1. Zn2CuGaS4 (space group I-42m): PBEsol bulk modulus K 83 GPa
2. Pt2CuAl (space group P4/mmm): optB88-vdW density of electronic states g(E) within roughly 0.4 eV on either side of the Fermi level 0.214 states/eV per atom
3. TaNb₂C₃ (space group P4/nmm), (100) surface, 6.3 Å thick layer: optB88-vdW electron work function 4.35 eV
4. ZrWN2 (space group P-6m2), O substituting for N (next to 2 W and 3 Zr), 1 in 16: optB88-vdW (remark: doubtful: it includes the strain energy of another functional's geometry) substitutional energy -1.06 eV
5. SrMg₂AuGa (space group I4mm), neutral antisite Au on the Ga sublattice, supercell of 25 atoms: PBEsol density of electronic states g(E) within roughly 0.4 eV on either side of the Fermi level 0.534 states/eV per atom
6. Ni₈CuSn₂Sb (space group Cm), neutral antisite Sb on the Cu sublattice, 48-atom supercell, elemental reference states: MACE-MPA-0 (machine-learned potential) E_form 1.00 eV
7. AgCu₄ (space group C2/m), (001) surface, 12.4 Å thick layer: HSE06 computed bandgap 0.00 eV
8. Mn₃CoNi₄Al₈ (space group I4/mmm): rVV10 bulk modulus K 151 GPa
9. Mg₅STe₂Se₂ (space group Cm): HSE06 average distance from Se to its 4 nearest neighbors 2.588 Å, average distance from Te to its 4 nearest neighbors 2.765 Å
10. HgInCl (space group I4/mmm), Zn dopant on a Hg site, 10% Zn doping: LDA (remark: doubtful: the k-mesh, or the interpolation on it, may be too coarse) density of electronic states g(E) within roughly 0.4 eV on either side of the Fermi level 0.162 states/eV per atom
11. Hf₂PtPdGe₂ (space group Cm): HSE06 computed bandgap 1.17 eV
12. MgFe₄Rh₅ (space group P4/mmm): r²SCAN (remark: without LO-TO splitting) highest phonon wavenumber at q = 0 (without LO–TO splitting) 321 cm^-1
13. CaAg2S2 (space group P-3m1), (11-20) surface, 6.2 Å film: HSE06 computed bandgap 1.99 eV
14. Au2Cu3Al2 (space group C2/m): PBEsol (remark: without LO-TO splitting) highest phonon wavenumber at q = 0 (without LO–TO splitting) 334 cm^-1
15. SrAg₂Zn (space group R3m), neutral Zn vacancy defect, 32-atom supercell, elemental reference states: PBEsol (remark: doubtful) E_form 0.78 eV
16. Ga₄Al₄P₇As (space group R3m), neutral antisite Al on the Ga sublattice (site 3 of 4), 48-atom supercell, elemental reference states: PET-OMat-S (machine-learned potential) E_form -0.41 eV